{"compound": "gaseous TaF3(NH2)", "system": "name: amidotrifluorotantalum", "method": "ωB97M-V//ωB97X-D3(BJ)", "contribution of tantalum 5d atomic orbitals to the molecular orbital that loses an electron on vertical ionization [%]": 67, "contribution of tantalum 6s atomic orbitals to the molecular orbital that loses an electron on vertical ionization [%]": 14, "contribution of fluorine 2p atomic orbitals to the molecular orbital that loses an electron on vertical ionization [%]": 10, "fraction of the orbital vacated by vertical ionization not spanned by the occupied free-atom shells [%]": 5, "root-mean-square radius of the orbital emptied on vertical ionisation [Å]": 1.4}
{"compound": "baddeleyite-type hafnium oxide", "system": "N–N complex (N_O–N_O), charge +3, spin 1/2, on the O site with 3 Hf at a mean 2.08 Å and the O site with 3 Hf at a mean 2.08 Å, about C1 symmetry, nucleus: O with 4 Hf at 2.14 to 2.26 Å, 2.98 Å from the atom with the most spin", "method": "r²SCAN on HSE06 geometries", "¹⁷O nuclear quadrupole coupling e²Qq/h [MHz]": -0.47, "spin-up minus spin-down electron count in the atom's Voronoi cell [electrons]": 0.015}
{"compound": "gas-phase reaction Hf(OMe)4 → HfH(OMe)3 + HCHO", "method": "r²SCAN-D4//PBE0-D3(BJ)", "remark": "not checked against measurements; the saddle lies below the separated products", "Δ‡H at 298 K (one step) [kJ mol⁻¹]": 231.5}
{"compound": "the reaction Ir(CH3NC(CH2)NCH3)* → Ir* + CH3NC(CH2)NCH3* on Si-terminated IrSi(011) (axes b < a < c)", "method": "rev-vdW-DF2", "remark": "this method puts whole depositions too far uphill", "reaction energy for separately adsorbed reactants and products [eV]": 0.74}
{"compound": "an isolated pair of neutral Mg and Cs atoms", "system": "lowest electronic state found, relative to the separate atoms", "method": "scalar-relativistic MP2", "remark": "not checked against measurements", "pair interaction energy at an interatomic distance of 3 Å [eV]": 0.799, "pair interaction energy at an interatomic distance of 3.25 Å [eV]": 0.423, "pair interaction energy at an interatomic distance of 3.5 Å [eV]": 0.203, "pair interaction energy at an interatomic distance of 3.75 Å [eV]": 0.083}
{"compound": "amorphous Si3N4 with surface densities of 4.3 NH2 and 4.3 NH per nm²", "system": "tricarbonyl(trimethylenemethane)ruthenium adsorbed on a full inhibitor layer of acetic acid (bound by AcOH + NH2* → C2H3O2* + NH3; 4.3 per nm²), 1.16 nm² periodic slab model", "method": "transition-state theory on r²SCAN+rVV10", "remark": "not checked against measurements; one patch of a glass that a learned potential made; the slab has a lower form; with estimated vibrations", "Arrhenius activation energy of molecular desorption at 250 °C [eV]": 0.54, "log₁₀ of the Arrhenius prefactor for desorption of the intact molecule, in s⁻¹, at 250 °C": 17.6, "lg(k_des/s⁻¹), molecular desorption, T = 150 °C": 11.1, "lg(k_des/s⁻¹), molecular desorption, T = 250 °C": 12.4}
{"compound": "the reaction Rh(acac)3* → Rh(acac)2* + acac* on Rh(111) precovered with 5.1 H per nm²", "system": "1.57 nm² cell, acac: acetylacetonate", "method": "optB88-vdW//rev-vdW-DF2", "remark": "the same calculation in rev-vdW-DF2 missed its lab check on clean surfaces' barriers; any barrier to entering the layer is left out; DFT didn't follow the whole path", "transition-state energy relative to the gas-phase reactant [eV]": -1.48}
{"compound": "peroxo defect of charge +2 arising from hole self-trapping in noncrystalline In-Ga oxide (In:Ga molar ratio 3:1)", "system": "on atoms up to a few Å from a valence-band-edge O atom initially bound to Ga at 1.90 Å and to In at 2.13 and 2.18 Å", "method": "HSE06 (relaxed in HSE06)", "remark": "a learned potential made the glass; not checked against measurements, and a related check on crystals missed; one site in one model; includes a lasting rearrangement of the glass", "charge-state transition level (0/2+) under the CBM [eV]": 1.16, "charge-state transition level (+/2+) under the CBM [eV]": 0.83, "charge-state transition level (0/2+) referenced to the VBM [eV]": 1.17, "charge-state transition level (+/2+) referenced to the VBM [eV]": 1.49}
{"compound": "clean GaAs(111)A-(2×2) surface", "system": "reaction SiH4(g) → SiH3* + H* (dissociative adsorption; SiH3 goes to the As atom and H to the Ga atom) at two bonded surface atoms (bare Ga and bare As), 1.66 nm² simulation cell", "method": "transition-state theory on HSE06-D3(BJ)//r²SCAN+rVV10", "remark": "r2SCAN+rVV10 missed its lab check on barriers; a higher saddle may lie on the way", "log10 r (r in s⁻¹ per free site), from the gas phase at 1 Torr and 400 °C": -2.7, "log10 r (r in s⁻¹ per free site), from the gas phase at 1 Torr and 550 °C": -1.8, "log10 r (r in s⁻¹ per free site), from the gas phase at 1 Torr and 700 °C": -1.2, "base-10 logarithm of the rate constant (s⁻¹) at 400 °C, with the adsorbed state as the initial state": 3.9, "base-10 logarithm of the rate constant (s⁻¹) at 550 °C, with the adsorbed state as the initial state": 5.1, "base-10 logarithm of the rate constant (s⁻¹) at 700 °C, with the adsorbed state as the initial state": 5.9}
{"compound": "I atom transfer from adsorbed SiBr2I to the Si-terminated NbSi2(10-12) surface, leaving SiBr2*", "method": "rev-vdW-DF2", "remark": "this method missed its lab check", "activation energy from the adsorbed reactant [eV]": 0.07}
{"compound": "gas-phase dissociation Si(OMe)2(OiPr)⁺ → Si(OMe)(OiPr)⁺ + OCH3", "method": "ωB97M-V//ωB97X-D3(BJ)", "remark": "not checked against measurements", "dissociation energy D_0 [eV]": 5.22}
{"compound": "amorphous In-Ga-Zn oxide (In:Ga:Zn = 1:3:2)", "system": "Ga atom (bonded to 4 O; 3.03 Å from the defect) at an O vacancy holding one H (charge -1; as H on metal; the missing O was bonded to 2 In and 1 Ga; nearest metals Ga at 1.8 Å, In at 1.8 Å, In at 2.0 Å, Ga at 3.2 Å and Ga at 3.2 Å)", "method": "DFT-r2SCAN", "remark": "not checked against measurements; a learned potential made the glass; it may ionize in a larger cell; metals trap two of the electrons, and in HSE06 such forms are almost never as stable as charge +1; without the cell's charged background, about 0.2 eV higher per unit of positive charge; with the core hole its sign may differ", "Ga 1s binding energy shift in the initial-state approximation, relative to the Ga mean in the pristine film [eV]": 0.03, "Ga 1s binding energy shift in the initial-state approximation, relative to the same atom without the defect [eV]": -0.06}